Task: estimate the r²SCAN result for PdAu6 in R-3m (remark: elastically unstable).
Answer: volumetric mass density 17.7 g/cm^3

Q: What does r2SCAN+rVV10 give for C11H16N2O2SiW in P-1?
A: The cell volume per atom is 10.2 Å³ per atom.

Task: estimate the r2SCAN shifted to the HSE06 gap result for monoclinic K5IO6 in C2/m, monoclinic.
Answer: static index of refraction (electronic only) 1.67, high-frequency dielectric constant 2.78, 589 nm refractive index 1.69, long-wavelength refractive-index anisotropy 0.011, birefringence at 589 nm 0.013 and Abbe number (νd) 38

Q: What does r²SCAN give for monoclinic Sr2ScF7 in P21/c, monoclinic?
A: The me*[100] is 32 m₀.

Q: What does r²SCAN give for orthorhombic Y2InB2 in Cmmm, orthorhombic?
A: The number of 4d electrons per yttrium atom in filled states is 2.0, the yttrium 4d band centre (filled states only, Fermi level at zero) is -2.30 eV, the number of 5s electrons per indium atom in filled states is 1.2, the indium 5s band centre (filled states only, Fermi level at zero) is -5.65 eV, the number of 5p electrons per indium atom in filled states is 2.2 and the indium 5p band centre (filled states only, Fermi level at zero) is -2.02 eV.

Q: What does r²SCAN give for tetragonal La2Rh3IrGa4 in P-4m2, tetragonal?
A: The Fermi-level DOS including spin-orbit effects is 0.43 per eV per atom.

Q: What does r2SCAN + SOC give for tetragonal Rb2SrTa2O7 in I4/mmm, tetragonal?
A: The VB spin splitting is 0.00 meV, the linear spin-splitting coefficient for holes is 0.00 eV Å, the conduction-band spin splitting Δc is 0.00 meV and the spin-splitting parameter α of the conduction band is 0.00 eV Å.

Q: What does r²SCAN give for ScZnIn2 in Ama2?
A: The ε2 at 3 eV excluding the intraband (Drude) term is 16 and the ε2 at 5 eV excluding the intraband (Drude) term is 7.0.